Simulation summary

With harmonic transition-state theory on rev-vdW-DF2, we obtain for the dissociation of adsorbed MoO2Br2 into adsorbed MoO2Br and Br on Cl-covered, Si-terminated tetragonal MoSi2(112) (8.1 Cl nm⁻²) (1.24 nm² cell) (remark: this method missed its lab check on clean surfaces' barriers; the surface itself rearranges; an adsorbed state may be short-lived; the layer has a lower arrangement that the search missed; the barrier may be far too high, as the path may not begin at the reactant's lowest pose; the saddle has no imaginary mode on a rigid slab; the layer rearranges into a higher form than its reference, and a lower one may exist; may include a further rebuilding of the surface; may be too fast, as any rise to the separated fragments isn't counted) a log10(kf/s⁻¹) at 200 °C of -5.1, a log10(kf/s⁻¹) at 300 °C of -2.3 and a log10(kf/s⁻¹) at 400 °C of -0.2.

With PBEsol, we obtain for substitutional Co on the W site at the 1/2⟨111⟩ edge dislocation in W in Im-3m, cubic (Burgers vector 1/2⟨111⟩, line along ⟨112⟩, glide plane (110), one defect per 7.7 Å of line) a distance r from the core center, most stable site of 0.8 Å.

Calculations on C_O with added H near the a-Al2O3/a-InGaZnO4 interface (0.1 Å into the amorphous InGaZnO4 from interface 2) with HSE06 (remark: one site in one model; the defect moves or rebonds away from this site; its depth differs with its charge) yield a total spin magnetisation in charge state +3 of 0.00 Bohr magnetons.

With PBEsol on HSE06 geometries, we obtain for Mn at the Si position in Si2N2O in Cmc21, orthorhombic (charge +1, spin 1, about C1 symmetry, nucleus: N with 1 Mn at 1.76 Å and 2 Si at 1.76 Å, 1.76 Å from the atom with the most spin, the lower in isotropic coupling's size of 2 such) (remark: the sign means little, as η is near 1) a CQ(¹⁴N) of 1.22 MHz.

Calculations on initially clean Mo(211) after adsorption of 2.1 S atoms per nm² (0.97 nm² cell) with r2SCAN+rVV10 (remark: r2SCAN+rVV10's magnetism here may be an artefact; this method missed its lab check on level shifts) yield a work function of 4.32 eV and a work function change upon surface modification of 0.12 eV.

With ωB97X-D3(BJ), we obtain for an intermediate of the gas-phase silylation Hf(N(CH3)2)4 + SiHCl3 → Hf(N(CH3)2)3(SiCl3) + HN(CH3)2 (singlet, whose only reacting bonds are the old Hf-N and the new H-N, off the path) a length of the Hf–N bond that is cleaved in the reaction of 2.43 Å, a Hf–N Mayer BO (bond cleaved in the reaction) of 0.36, a length of the H–Si bond that is cleaved in the reaction of 3.00 Å, a H–Si Mayer BO (bond cleaved in the reaction) of 0.00, a d(Hf–Si) for the bond formed by the reaction of 3.80 Å and a Hf-Si MBO (bond formed on reaction) of 0.00.

With r2SCAN+rVV10, we obtain for a surface O atom (bonded to H and Ga, and to Al of the adsorbate; donating an H bond to O; level with the adsorbate-free surface's top heavy atom; one of 2 alike) beside the adsorbed product of the step O-H* + AlMe3 → O-AlMe2* + CH4 on GaN(0001) with 75% OH and 25% H2O on the top-layer Ga sites (coverage 0.95 per nm²) (remark: the slab has an unscreened polarization field; the surface is metastable, as it has a lower form; the product may have lower forms) an O-H bond distance of 1.00 Å, an O-Ga bond distance of 1.90 Å, a surface–adsorbate O–Al bond length of 1.86 Å and a donated H-bond length (H···O) of 1.73 Å.

Calculations on a complex of Ge at the Si position and an O vacancy in alpha-quartz SiO2 in P3221, trigonal (net spin 1 μB at charge -1 and 0 μB at charge -2) with DD-r2SCAN (remark: the same atoms are lower as another defect; such barriers missed their lab check, and real ones can be far lower) yield an electron capture barrier Eb (classical, CCD, initial charge state q = -1) of 0.03 eV and a Marcus barrier for electron capture in charge state -1 of 0.02 eV.

Calculations on an In atom (bonded to 6 O at 2.12 to 2.31 Å) (the higher in coupling of 2 such) in am-In2O3 (defect-free, quenched sample 6) with r2SCAN (remark: such values missed their lab check, which had only other elements; a learned potential made the glass) yield a ¹¹⁵In NQCC (C_Q) of 157 MHz and an asymmetry parameter η of the electric field gradient tensor of 0.75.

Calculations on the reaction IrCp(CO)2* → IrCp(CO)* + CO* on Ir(111) precovered with 5.6 NH per nm² (1.61 nm² cell) with harmonic transition-state theory on rev-vdW-DF2 (remark: this method missed its lab check on clean surfaces' barriers; the layer has a lower arrangement that the search missed; counts from the reactant's rearranged layer; the top may be too high, as its layer is in a higher form than the reactant's; the search may have missed a lower arrangement of the layer; may be too fast, as any rise to the separated fragments isn't counted) yield a log10 γ (reaction probability per gas-phase collision with the surface, no blocking by the layer, 300 °C) of 0.0.

With ωB97M-V/C-PCM//B3LYP-D4, we obtain for Sn–N bond breaking by OH⁻(aq) in the SnF3-NHSn(OH)3 cluster model of an oxidized Sn nitride surface (3 further explicit waters, etchant at 1 mol/L, hydrolysis) (remark: this method missed its lab check; includes the metal's uptake of water; the metal may hold too few waters; forms with a further bridge, which can be much lower, were left out) a relative Gibbs energy of the pre-reactive complex (25 °C, separated reactants as zero) of -280.2 kJ/mol and a G_rel of the product complex (25 °C, reference: infinitely separated reactants) of -272.6 kJ/mol.

Calculations on a complex of La at the Zr position and N at the O position in ZrSiO4 in I41/amd, tetragonal (charge 0, spin 1, about Cs symmetry, nucleus: La with 7 O at 2.30 to 2.47 Å and 1 N at 2.67 Å, part of the defect, 2.67 Å from the atom with the most spin) with r2SCAN on HSE06 geometries (remark: the ground state is unsure; the isotropic part lacks core polarization) yield an A_iso(¹³⁹La) of 20.9 MHz and an anisotropic ¹³⁹La hyperfine coupling constant b (A∥ = a + 2b) of 19.5 MHz.

With r2SCAN+rVV10, we obtain for a free-standing (010) film of 6 cation layers cut from polar orthorhombic (Pca21) ZrO2 (polar axis c, 2×1 cell, bare, doped with 2 La for Zr and 1 O vacancy per 54 Å² cell, dopants in the middle layers) (remark: not checked against measurements; the doped film is only metastable; the k-mesh can miss a band edge) an ionization energy (IE) on the side with the higher vacuum energy of 8.00 eV, an ionisation potential referenced to the lower of the two faces' vacuum levels of 7.35 eV, an EA (higher-vacuum-level surface) of 4.76 eV, a depth of the conduction band minimum below the lower of the two surface vacuum levels of 4.12 eV and a calculated energy band gap (counting any surface states) of 3.2 eV.

Calculations on the band of the C-C stretch of CH bonded to two C and Ru (mixed with the bend of CH bonded to two C and Ru; C-C stretch of CH2 bonded to two C; the highest in wavenumber of 3 such; one mode per cell) at the reacting site after the step Si-H* + Ru(EtCp)(dmpd) → Si-Ru(EtCp)* + Hdmpd (dmpd = 2,4-dimethylpentadienyl) on 2×1-reconstructed (100) face of silicon with one hydrogen atom chemisorbed on every dimer atom (1.2 nm² cell) with rev-vdW-DF2 (remark: the product may have lower forms) yield a wave number (harmonic) of 1458 1/cm.

Calculations on SiH2I2* → SiHI2* + H* over Si-terminated tetragonal WSi2(112) in the presence of 4.8 CH3 per nm² (1.24 nm² cell) with r2SCAN+rVV10//rev-vdW-DF2 (remark: not checked against measurements; the surface itself rearranges; the layer rearranges into a higher form than its reference, and a lower one may exist) yield a surface reaction energy ΔE, each adsorbate in its own cell of -0.32 eV.

Calculations on a single Cr adatom at a B step (with a triangular microfacet) of Ru(0001) with RPBE (remark: the same calculation in r2SCAN+rVV10 missed its lab check on metal adatoms; functionals disagree on its spin) yield an adatom adsorption energy at the lower step edge, referenced to the isolated atom (negative if bound) of -3.148 eV.